{"compound": "AgRh₅Se₈", "space_group": "F4̄3m", "method": "DFT-r2SCAN", "cell length a [Å]": 10.44}
{"compound": "Ba₆ZrS₈", "space_group": "Fm3̄m", "system": "substitutional P on the S site (5-fold site), 1 in 16", "method": "DFT-r2SCAN", "cell length a [Å]": 12.60, "mean nearest-neighbor distance d_NN of the dopant site [Å]": 2.668, "change in average atomic volume [%]": 0.526}